Calculated properties

At the DFT (r2SCAN) level, TiB2 (P6/mmm) (AlB2-type structure, in shear on (0001) along [2-1-10], other stresses relaxed) shows a min. phonon freq. (24.5% shear strain, small-supercell q-points, excl. Γ acoustic modes, imaginary if < 0) of 2.05 THz. At the DFT (r2SCAN) level, strontium fluoride (SrF2) (Fm-3m, cubic) (fluorite structure, (001)[100] shear, other stress components relaxed) (remark: past the first instability in r2SCAN) shows a min. phonon freq. (28% shear strain, small-supercell q-points, excl. Γ acoustic modes, imaginary if < 0) of -1.10 THz, a min. phonon freq. (31.5% shear strain, small-supercell q-points, excl. Γ acoustic modes, imaginary if < 0) of -2.01 THz and a min. phonon freq. (35% shear strain, small-supercell q-points, excl. Γ acoustic modes, imaginary if < 0) of -2.69 THz. At the DFT (r2SCAN) level, MgAl2O4 (Fd-3m) (spinel structure, in shear on (111) along [1-10], other stresses relaxed) (remark: past the first instability in r2SCAN) shows a lowest zone-center optical phonon frequency at 28% shear strain (negative if imaginary) of -0.92 THz, a lowest zone-center optical phonon frequency at 31.5% shear strain (negative if imaginary) of -4.44 THz, a lowest zone-center optical phonon frequency at 35% shear strain (negative if imaginary) of -6.05 THz and a lowest zone-center optical phonon frequency at 38.5% shear strain (negative if imaginary) of -6.96 THz.